Computed values

- alpha-quartz SiO2, Sn–O defect pair (Sn_{Si}–O_{i}), charge +2, C1 symmetry, local vibrational mode: the only one, mainly a stretch of O-O: r²SCAN (remark: its lab check passed, but had no case like this) harmonic wavenumber 1465 cm-1, harmonic wavenumber (¹⁸O in place of ¹⁶O at the defect's O) 1424 cm-1, harmonic wavenumber (¹⁸O in place of ¹⁶O at an O 1.23 Å from the defect's O) 1425 cm-1
- otherwise H-covered Si(001)-2×1, band of the rock of SiH3 bonded to Ge (2 modes per cell) at the reacting site after the step Si2H6(g) → SiH3* + SiH3* (at neighbouring atoms of two dimers in one row (bare Si and bare Ge)), 2.4 nm² cell: GGA-PBEsol (remark: the product may have lower forms) harmonic wavenumber (intensity-weighted mean) 476 cm-1